Ba2ZrO3(TeO3) (Cm); r²SCAN; V/N 16 Å^3/atom